MgFe2O3 (C2/m)
functional: r2SCAN
remark: not the ground state
shortest distance from Fe to its first shell of neighbours: 2.131 Å
longest distance from Fe to its first shell of neighbours: 2.163 Å

Co2Fe3 (C2/m)
functional: r2SCAN
shortest distance from Fe to its first shell of neighbours: 2.444 Å
longest distance from Fe to its first shell of neighbours: 2.482 Å